Task: estimate the r²SCAN result for InNiPd4 [Cmmm] (at 1.5 GPa).
Answer: maximum first-shell bond length around palladium 2.824 Å and (V − V_0)/V_0 -0.888 %